DFT results

Task: estimate the r2SCAN+rVV10 result for Sr₂Ge (Fm3̄m, #225).
Answer: energy of formation -0.64 eV per atom

Q: What does r2SCAN+rVV10 give for Tl2MnSnTe4 (I-42m)?
A: The energy of formation is -0.39 eV per atom.

Task: estimate the r2SCAN+rVV10 result for NaTlS (P4/nmm).
Answer: volume 24.8 Å³ per atom

Task: estimate the r2SCAN result for LiSr2F4 (P-3m1).
Answer: energy of formation -3.59 eV per atom

Q: What does r2SCAN give for LiScTi₂O₆ (R3, #146)?
A: The energy of formation is -3.33 eV per atom.

Task: estimate the r2SCAN+rVV10 result for CrOF2 (C2/c).
Answer: net moment 0.50 μB per atom

Q: What does r2SCAN+rVV10 give for Ti3Ta3Se8 (P-6)?
A: The largest atomic moment is 0.47 μB, the magnetisation is 0.00 T, the size of the spin polarisation at Fermi level is 0.0 % and the lead of parallel spins over the best other order is -6.4 meV per magnetic atom.

Q: What does PBE give for BaHgS₂ (Pmc2₁, #26)?
A: The energy of formation is -1.20 eV per atom.

Q: What does r2SCAN give for NaMgI₃ (C2/c, #15)?
A: The density is 3.58 g/cm³, the energy above competing phases is 41 meV/atom and the cohesive energy is 2.60 eV/atom.

Task: estimate the r2SCAN+D4 result for RhO(OH) (R3m).
Answer: theoretical least direct gap 1.89 eV

Q: What does PBEsol+DMFT at 600 K give for MnTiI₄ (P2/m, #10) (double counting: following, kelvin: 600)?
A: The magnetic ions' share of the states at the poorer edge of that gap is 84 %.

Task: estimate the r2SCAN+rVV10 result for K₂NbO₃F (I4mm, #107).
Answer: net moment 0.00 μB per atom

Q: What does HSE06 give for RbLiPt (P4/nmm, #129)?
A: The theoretical band gap is 1.24 eV.

Task: estimate the DD-RSH-CAM with spin-orbit coupling result for KZnP (P63/mmc).
Answer: theoretical band gap 1.96 eV

Q: What does r2SCAN give for K₂BeFeO₄ (I4̄, #82)?
A: The energy of formation is -1.93 eV per atom.

Task: estimate the DD-r2SCANH with spin-orbit coupling result for Rb₃Cu₃As₂ (R3̄m, #166).
Answer: excess of the least direct gap over the band gap by DD-r2SCANH 0.00 eV

Q: What does r2SCAN give for CuNiO₂ (C2/m, #12)?
A: The energy of formation is -0.88 eV per atom.

Task: estimate the r2SCAN result for Zr₂Ti₃GaSn₃ (P6₃/mcm, #193).
Answer: energy of formation -0.52 eV per atom

Q: What does HSE06 give for RbPF6 (R-3)?
A: The theoretical band gap is 10.02 eV.

Q: What does HSE06 give for SrSm₂BeO₅ (Pna2₁, #33) (remark: 4f moments left out)?
A: The net moment is 0.00 μB per atom.

Task: estimate the r2SCAN result for UAuAl (Pnma, #62).
Answer: volume 21.3 Å³ per atom

Task: estimate the r2SCAN result for ScHfRh₂ (Fm3̄m, #225).
Answer: volume 16.9 Å³ per atom

Task: estimate the HSE06 result for YBS₃ (R3̄c, #167).
Answer: theoretical band gap 3.18 eV

Task: estimate the r2SCAN result for PrNi₅ (P6/mmm, #191).
Answer: density 8.67 g/cm³, energy above competing phases -35 meV/atom and states at Fermi level 0.72 per eV per atom
In experiments on PrNi5 (P6/mmm), the density is 8.55 g/cm³ (CaCu5 type, X-ray density from lattice constants).